Calculated properties

Fe5Sb4 (space group I4/m) / DFT (r2SCAN) / electronic DOS in a window of about ±0.2 eV centered on the Fermi energy: 0.700 states/eV per atom / spin polarization around the Fermi energy: -42.21 % / maximum spin magnetic moment on a single atom: 2.627 Bohr magnetons
Cr1 S3 Th1 (space group Pnma, No. 62) / rVV10+SOC (remark: not the ground state) / electronic DOS in a window of about ±0.4 eV centered on the Fermi energy: 0.459 states/eV per atom / maximum spin magnetic moment on a single atom: 1.974 Bohr magnetons / maximum on-site orbital magnetic moment (absolute value): 0.011 Bohr magnetons
F4 H4 O2 Rb1 V1 (space group C2/c, No. 15), neutral hydrogen vacancy (site 2 of 2), 24-atom cell, from the pure elements / DFT (r2SCAN) / defect formation energy: 1.2 eV
Ge6 Mo2 W1 (space group Fmmm, No. 69) / DFT (PBEsol) / atomic volume: 15 Å3/atom
Pt12GaSn3 (space group P4/mmm) / DFT (r2SCAN) / unit-cell parameter a: 4.001 Å / c-axis lattice parameter: 15.96 Å
Cu1 Gd1 O2 (space group R-3m, No. 166) / HISS / maximum spin magnetic moment on a single atom: 6.929 Bohr magnetons
Co2 Fe1 (space group C2/m, No. 12) / DFT (r2SCAN) / atomic volume: 11 Å3/atom
As4 Au1 La2 Pd3 (space group C222, No. 21), zirconium replacing lanthanum, 1 in 6 / hybrid DFT (HSE06) / electronic DOS in a window of about ±0.4 eV centered on the Fermi energy: 0.281 states/eV per atom
V1 W1 (space group Fd-3m, No. 227), (111) facet, 14.1 Å film / hybrid DFT (HSE06) (remark: doubtful: it includes the strain energy of another functional's geometry) / surface formation energy: 3.3 J m-2
Cs2 O6 Pd1 Te1 (space group P-3m1, No. 164), neutral interstitial krypton atom, 30-atom cell, from the pure elements / DFT (LDA) (remark: doubtful: it includes the strain energy of another functional's geometry) / defect formation energy: 1.2 eV
Sc2Co2Si (space group C2/m), neutral Si vacancy, 35-atom cell, from the pure elements / DFT (r2SCAN) / defect formation energy: 3.7 eV
Co4 Cr1 (space group I4/m, No. 87), (110) facet, 7.7 Å film / DFT (PBEsol) (remark: doubtful) / surface formation energy: 3.4 J m-2
Br2 Ge1 I1 Rb1 (space group P21/m, No. 11), neutral iodine on the germanium site, 30-atom cell, from the pure elements / DFT (LDA) (remark: doubtful: it includes the strain energy of another functional's geometry) / defect formation energy: 0.5 eV
I2 S2 Zr1, bromine replacing iodine in a sheet, 1 in 12 / hybrid DFT (HSE06) / E_vac − E_CBM: 4.3 eV
Ga3 Y4 Zn1 (space group Imm2, No. 44), (010) facet, 8.6 Å film / DFT (r2SCAN) / average nearest-neighbor distance ⟨d_NN⟩: 2.772 Å / distance between the top and bottom atomic planes of the slab: 6.359 Å / shortest interatomic distance: 2.569 Å
ordered ZnS0.625Se0.125Te0.25 (space group P3m1, No. 156), neutral sulfur on the tellurium site (site 1 of 2), 64-atom cell / DSH / calculated maximum bandgap in the neighbourhood of the Fermi energy: 1.498 eV / calculated HOMO-LUMO gap: 1.498 eV